* B2 PdCu, Ir_Pd, sublattice concentration 1/16: DFT (r2SCAN) unit-cell parameter a 2.978 angstrom, average nearest-neighbor distance at the 8-coordinate dopant site 2.565 angstrom, relative change in volume per atom -0.200 %
* AlNbO4 [#109], Ge_Al, sublattice concentration 1/6: DFT (PBEsol) (remark: doubtful) M_tot per cell 0.341 μB, largest local spin magnetic moment μ_spin 0.079 μB
* TiAl2Cl8 [#15]: DD-PBE0 (remark: doubtful) calculated maximum gap around the Fermi energy 4.232 eV
* CuCr2O4 [I41/amd], Ag substituting for Cu, 1 in 4: DFT (r2SCAN) substitution energy 1.26 eV